First-principles data

crystal	space group	theory	net magnetization [μB/atom]
BiScO3	C2/c	r²SCAN	0.0
RhRu₃	P2₁/m, No. 11	r²SCAN	0.0